{"formula": "Mn3FeB3C", "sg": "Pm", "case": "+2.4% biaxial strain in the (001) plane, other dimensions held", "xc": "DFT-r2SCAN", "D(E) averaged from about 0.2 eV below to about 0.2 eV above EF [states/eV per atom]": 0.406, "spin polarization around the Fermi energy [%]": 4.75, "max. atomic spin moment ms [Bohr magnetons]": 2.635}
{"formula": "anti-CdI2-type OTi2", "sg": "P-3m1", "case": "-2% [1-100] uniaxial strain", "xc": "DFT-PBEsol", "D(E) averaged from about 0.2 eV below to about 0.2 eV above EF [states/eV per atom]": 0.364, "⟨vF⟩ [10⁵ m/s]": 3.756, "ΔE vs. the undeformed cell [meV atom⁻¹]": 4.324, "σ_uniaxial (tensile > 0) [GPa]": -5.630}
{"formula": "orthorhombic NbNi", "sg": "Pmma", "xc": "DFT-PBEsol", "remark": "without LO-TO splitting", "highest-frequency Γ mode without LO–TO splitting [cm-1]": 251}
{"formula": "orthorhombic La3LuMg2O8", "sg": "Amm2", "xc": "DFT-HSE06", "theoretical minimum direct band gap [eV]": 4.230}